DFT results

Task: estimate the SCAN result for SnPbGe3Si3 (Pm).
Answer: energy of mixing from Sn2Ge3Si3 and Pb2Ge3Si3 in the Amm2 structure 2.386 meV/atom